{"compound": "decomposition of surface-bound (CH3)3CN to surface-bound CH3C(CH2)(CH3)N and hydrogen adatom on Mo(110)", "method": "optB88-vdW//rev-vdW-DF2", "remark": "not checked against measurements", "ΔE_r (each adsorbed species calculated separately) [eV]": -0.15}
{"compound": "reaction NH* + O* → OH* + N* on Ru(10-11)", "method": "r²SCAN+rVV10//rev-vdW-DF2", "remark": "not checked against measurements", "ΔE_r (each adsorbed species calculated separately) [eV]": 0.51}